{"formula": "Mg/Si co-substituted wurtzite AlN with cation-site fractions of 16.7% Mg and 16.7% Si", "case": "(0001) thin film under 0% biaxial strain, one quasirandom Al₃₂Mg₈Si₈N₄₈ supercell", "xc": "DFT (r2SCAN)", "remark": "not checked against measurements", "static permittivity perpendicular to c (at fixed strain)": 8.11, "static permittivity along c (at fixed strain)": 9.41}
{"formula": "Y-substituted wurtzite Al₀.₆₇Sc₀.₃₃N (4.17% cation-site substitution)", "case": "σ = 0, single SQS configuration, Al₃₀Sc₁₆Y₂N₄₈", "xc": "DFT-PBEsol", "static permittivity perpendicular to c (at fixed strain)": 10.32, "static permittivity along c (at fixed strain)": 14.67}
{"formula": "wurtzite AlN with C on 2.08% of the anion sites and O on 2.08% of the anion sites", "case": "stress-free, Al48CN46O cell", "xc": "r2SCAN+rVV10", "static permittivity perpendicular to c (at fixed strain)": 7.75, "static permittivity along c (at fixed strain)": 9.65}
{"formula": "wurtzite AlN with Zn on 25% of the cation sites and Ti on 25% of the cation sites", "case": "stress-free, one quasi-random Al24Zn12Ti12N48 cell", "xc": "DFT-PBEsol", "static permittivity perpendicular to c (at fixed strain)": 11.62, "static permittivity along c (at fixed strain)": 14.27}
{"formula": "B/Gd co-substituted wurtzite AlN with cation-site fractions of 8.33% B and 8.33% Gd", "case": "σ = 0, single SQS configuration, Al₄₀B₄Gd₄N₄₈", "xc": "DFT-PBEsol", "static permittivity perpendicular to c (at fixed strain)": 10.14, "static permittivity along c (at fixed strain)": 11.61}
{"formula": "wurtzite-type Al₀.₇₅Sc₀.₂₅N containing Si at 6.25% of cation sites and charge-balancing cation vacancies at 2.08% of cation sites", "case": "(0001) thin film under -2% biaxial strain, one quasirandom Al₃₂Sc₁₂Si₃N₄₈ supercell", "xc": "r2SCAN+rVV10", "remark": "not checked against measurements", "static permittivity perpendicular to c (at fixed strain)": 9.08, "static permittivity along c (at fixed strain)": 11.52}
{"formula": "w-AlN:B with B at 16.7% of cation sites, located in every other (0001) cation plane", "case": "Al₄₀B₈N₄₈ cell at its equilibrium lattice parameters", "xc": "DFT (LDA)", "static permittivity perpendicular to c (at fixed strain)": 9.25, "static permittivity along c (at fixed strain)": 9.91}
{"formula": "Y-substituted wurtzite GaN (25% cation-site substitution)", "case": "σ = 0, single SQS configuration, Ga₃₆Y₁₂N₄₈", "xc": "DFT (r2SCAN)", "remark": "not checked against measurements", "static permittivity perpendicular to c (at fixed strain)": 11.21, "static permittivity along c (at fixed strain)": 13.86}
{"formula": "Sc-substituted wurtzite AlN (8.33% cation-site substitution)", "case": "(0001) thin film under +2% biaxial strain, one quasirandom Al₄₄Sc₄N₄₈ supercell", "xc": "DFT (LDA)", "remark": "not checked against measurements", "static permittivity perpendicular to c (at fixed strain)": 8.83, "static permittivity along c (at fixed strain)": 11.19}
{"formula": "wurtzite AlN with Sc on 8.33% of the cation sites", "case": "stress-free, one quasi-random Al44Sc4N48 cell", "xc": "DFT (r2SCAN)", "static permittivity perpendicular to c (at fixed strain)": 8.21, "static permittivity along c (at fixed strain)": 10.01}
{"formula": "wurtzite AlN with Ca on 16.7% of the cation sites and Ti on 16.7% of the cation sites", "case": "(0001) film at +1% biaxial strain, one quasi-random Al32Ca8Ti8N48 cell", "xc": "DFT-PBEsol", "remark": "not checked against measurements", "static permittivity perpendicular to c (at fixed strain)": 11.02, "static permittivity along c (at fixed strain)": 13.82}
{"formula": "wurtzite AlN with Ca on 25% of the cation sites and Zr on 25% of the cation sites", "case": "stress-free, one quasi-random Al24Ca12Zr12N48 cell", "xc": "DFT (LDA)", "static permittivity perpendicular to c (at fixed strain)": 11.92, "static permittivity along c (at fixed strain)": 18.12}